DFT results

B1 InN was studied in r2SCAN meta-GGA, where its bulk modulus K equals 186 GPa. Experiment gives it a bulk modulus of 170 GPa (rocksalt).
Within PET-OMat-S (machine-learned potential), Sc2CuO3S (space group No. 187) (remark: without LO-TO splitting) is found to have a highest-frequency Γ mode without LO–TO splitting of 464 1/cm.
SbI3 (space group No. 173) (uniaxial ε_[11-20] = -3.6%, ε_⊥ = 0) was studied in DFT-LDA (remark: doubtful), where its computed band-gap energy equals 1.12 eV. Measurements on unstrained SbI3 (R-3) find a band gap of 2.3 eV.
Ga2TeSe (space group No. 164) (P-3m1-ordered, unlike-pair fraction 15%) was studied in vdW-DF-C09 (remark: doubtful: it includes the strain energy of another functional's geometry), where its energy relative to the P-6m2 ordering with 30% unlike pairs equals -0.166 meV per atom.
MgZn2O3 (space group No. 186) was studied in r2SCAN meta-GGA, where its energy relative to the P3m1 ordering with 33% unlike pairs equals 0.248 meV per atom.
Within DFT (PBEsol), MnSe2 (space group No. 62) (lattice parameters set to MnS2 values) is found to have a DOS near E_F (about ±0.4 eV) of 0.665 states/eV per atom and a maximum site-projected spin moment of 1.619 μB. Experiment gives unstrained MnSe2 (pyrite, Pa-3) an ordered moment of 5 μB (for Mn).
beta-Mg2P2O7 (space group No. 12) (ε_biax = +1.6% in the (001) plane) was studied in DFT (PBEsol), where its unit-cell edge length a equals 6.550 Å, its length of lattice vector b equals 8.435 Å, its c-axis length equals 4.460 Å, its density ρ equals 3.091 g/cm3, its mean NN distance equals 1.633 Å and its shortest center-to-vertex distance in the P coordination polyhedron equals 1.532 Å. When unstrained Mg2P2O7 (monoclinic, P21/c) is measured, the density is 3.058 g/cm³.
Within DFT (PBEsol), InGa4Sb5 (space group No. 160) (+2% (0001) biaxial strain, out-of-plane dimension fixed) is found to have a mean NN distance of 2.685 Å, a shortest center-to-vertex distance in the Ga coordination polyhedron of 2.664 Å and a maximum distance from Ga to its first-shell neighbors of 2.713 Å.
Within r2SCAN meta-GGA, BaSrIn2O5 (space group No. 9) ([100] axis strained uniaxially by +1%) is found to have a volume per atom of 16.4 Å^3/atom.
2H-CuAlO2 (ε_biax = -1.2% in the (0001) plane) was studied in r2SCAN meta-GGA, where its E_strain equals 3.422 meV per atom and its mean biaxial stress (tension positive) equals -4.729 GPa.
Within PET-MAD-S 1.6 (machine-learned potential), CaCd2PSb (space group P3m1) is found to have a volume per atom of 25.5 Å^3/atom.
Within PET-OMat-S (machine-learned potential), WAl (space group No. 187) (remark: without LO-TO splitting) is found to have a highest-frequency Γ mode without LO–TO splitting of 370 1/cm.
VNbSe4 (space group Cmmm) (+2% biaxial strain in the (001) plane) was studied in DFT (PBE), where its DOS near E_F (about ±0.2 eV) equals 0.743 states/eV per atom, its spin polarization ratio near the Fermi energy equals 16.56 % and its maximum site-projected spin moment equals 0.683 μB.
Within DFT (PBEsol), Ta2Al3C4 (space group No. 194) is found to have a formation energy of -0.30 eV atom⁻¹.
Within DFT (PBEsol), LiSr2ReO6 (space group No. 123) (P4/mmm-ordered, unlike-pair fraction 67%) is found to have a volume per atom of 12.0 Å^3/atom.
Within DFT (PBE), Sn4C3Ge (space group P-43m) is found to have a bulk modulus K of 90 GPa.